La7Ti8Sb8AsO48 (space group P3) was studied in HSE06, of the electrons alone, at long wavelengths, where its index of refraction (n) equals 1.981 and its optical anisotropy Δn equals 0.165.

MgO (space group P6_3/mmc) was studied in r2SCAN, of the electrons alone, at long wavelengths, where its index of refraction (n) equals 1.732 and its optical anisotropy Δn equals 0.006. Experiment gives MgO (periclase, Fm-3m) a refractive index of 1.74 (visible light).

BaTb2O4 (space group C2/m) was studied in r2SCAN, of the electrons alone, at long wavelengths, where its index of refraction (n) equals 2.019 and its optical anisotropy Δn equals 0.042.

Mg12Zn3TcTe16 (space group I-43m) was studied in HSE06, on the structure from r2SCAN+rVV10, of the electrons alone, at long wavelengths, where its index of refraction (n) equals 2.358 and its optical anisotropy Δn equals 0.000.

Within HSE06, of the electrons alone, at long wavelengths, AlTiAsO6 (space group P321) is found to have an index of refraction (n) of 2.095 and an optical anisotropy Δn of 0.011.

Li15MnO7N (space group Pm) was studied in HSE06, on the structure from r2SCAN, of the electrons alone, at long wavelengths, where its index of refraction (n) equals 1.796 and its optical anisotropy Δn equals 0.053.

Ca2LaSbO6 (space group P2_1/c) was studied in r2SCANh, of the electrons alone, at long wavelengths, where its index of refraction (n) equals 1.908 and its optical anisotropy Δn equals 0.042.

LaAsO4 (space group I4_1/a) was studied in r2SCAN, of the electrons alone, at long wavelengths, where its index of refraction (n) equals 1.931 and its optical anisotropy Δn equals 0.016.

pyrochlore La2Ce2O7 was studied in r2SCAN, of the electrons alone, at long wavelengths, where its index of refraction (n) equals 2.234 and its optical anisotropy Δn equals 0.000.

KHg4Ga5S12 (space group P1) was studied in r2SCAN, of the electrons alone, at long wavelengths, where its index of refraction (n) equals 2.429 and its optical anisotropy Δn equals 0.023.

InGaO3 (space group R3c) was studied in r2SCAN, of the electrons alone, at long wavelengths, where its index of refraction (n) equals 2.072 and its optical anisotropy Δn equals 0.054.

HfB2O5 (space group P2_1/c) was studied in r2SCAN, of the electrons alone, at long wavelengths, where its index of refraction (n) equals 1.945 and its optical anisotropy Δn equals 0.027.

Ca3MoO6 (space group R3) was studied in r2SCAN, of the electrons alone, at long wavelengths, where its index of refraction (n) equals 2.042 and its optical anisotropy Δn equals 0.018.

Within r2SCAN0, of the electrons alone, at long wavelengths, M-NdTaO4 is found to have an index of refraction (n) of 1.977 and an optical anisotropy Δn of 0.092.

Mn2Sc3AlO8 (space group P4_332) was studied in HSE06, on the structure from r2SCAN+U, of the electrons alone, at long wavelengths, where its index of refraction (n) equals 1.929 and its optical anisotropy Δn equals 0.000.

Rb4Tl2PbHg8CdS16 (space group F222) was studied in r2SCAN, of the electrons alone, at long wavelengths, where its index of refraction (n) equals 2.398 and its optical anisotropy Δn equals 0.572.

Tm2Hf2O7 (space group Ama2) was studied in r2SCAN, of the electrons alone, at long wavelengths, where its index of refraction (n) equals 2.048 and its optical anisotropy Δn equals 0.050.

Within r2SCAN0, of the electrons alone, at long wavelengths, SrY2F8 (space group C2/m) is found to have an index of refraction (n) of 1.509 and an optical anisotropy Δn of 0.029.

Within r2SCAN, of the electrons alone, at long wavelengths, MoTe2O7 (space group Pmn2_1) is found to have an index of refraction (n) of 2.116 and an optical anisotropy Δn of 0.108.

Y3Ta7O22 (space group P321) was studied in HSE06, of the electrons alone, at long wavelengths, where its index of refraction (n) equals 2.050 and its optical anisotropy Δn equals 0.007.

Tb2MgZrO6 (space group P2_1/c) was studied in r2SCANh, of the electrons alone, at long wavelengths, where its index of refraction (n) equals 1.988 and its optical anisotropy Δn equals 0.058.

calcite-type GaBO3 (space group R-3c) was studied in HSE06, of the electrons alone, at long wavelengths, where its index of refraction (n) equals 1.832 and its optical anisotropy Δn equals 0.088.

Within r2SCAN, of the electrons alone, at long wavelengths, NaSiO(OH)3 (space group R-3) is found to have an index of refraction (n) of 1.515 and an optical anisotropy Δn of 0.014.

Within HSE06, of the electrons alone, at long wavelengths, calcite-type AlBO3 is found to have an index of refraction (n) of 1.734 and an optical anisotropy Δn of 0.073.